Computed values

[SevenNet-l3i5 (machine-learned potential)] TaNb2N3 [Imm2], neutral N vacancy (site 2 of 4), 24-atom cell, from the pure elements: formation enthalpy = 3.79 eV
[mBEEF] Ag15In4Bi [P4/mmm], neutral In vacancy (site 1 of 2), 40-atom cell, from the pure elements (remark: doubtful: it includes the strain energy of another functional's geometry): formation enthalpy = 0.68 eV
[r2SCAN+rVV10] LaMg4Ca3 [No. 123], neutral calcium interstitial (Ca_i), 32-atom supercell, elemental reference states: formation enthalpy = 2.03 eV
[LDA] Pb2SeTe [No. 59], neutral lead interstitial (Pb_i), 32-atom supercell, elemental reference states (remark: doubtful: it includes the strain energy of another functional's geometry): formation enthalpy = 1.50 eV
[LDA] Sn2Ge3 [C2/m], neutral Li interstitial, 30-atom cell, Ge-rich (remark: doubtful: it includes the strain energy of another functional's geometry): formation enthalpy = -0.19 eV
[MS-PBEl] V2Mn3Ru3 [R3m], neutral Ru vacancy (site 2 of 3), 32-atom cell, from the pure elements (remark: doubtful: it includes the strain energy of another functional's geometry): formation enthalpy = 2.17 eV
[LDA] Rb2CdZn2O4 [C2/m], neutral H interstitial, 36-atom cell, from the pure elements (remark: doubtful: it includes the strain energy of another functional's geometry): formation enthalpy = 0.16 eV
[PET-OMat-S (machine-learned potential)] Al5AsSb4 [No. 82], neutral aluminum vacancy (V_Al) (next to 4 Sb), 40-atom supercell, elemental reference states: formation enthalpy = 2.53 eV
[HSE06] La3Sb2S [P-3m1], neutral Sb interstitial, 24-atom cell, from the pure elements (remark: doubtful: it includes the strain energy of another functional's geometry): formation enthalpy = 1.84 eV
[MACE-MPA-0 (machine-learned potential)] MgCaF4 [No. 15], neutral calcium vacancy (V_Ca), 24-atom supercell, elemental reference states: formation enthalpy = 13.00 eV
[HSE06] TaMnCa2O6 [No. 11], neutral calcium vacancy (V_Ca) (site 2 of 2), 40-atom supercell, elemental reference states (remark: doubtful: it includes the strain energy of another functional's geometry): formation enthalpy = 8.45 eV
[PBEsol] GaInAsSb [No. 1], neutral arsenic antisite on the indium site (As_In) (site 2 of 2), 32-atom supercell, elemental reference states: formation enthalpy = 1.14 eV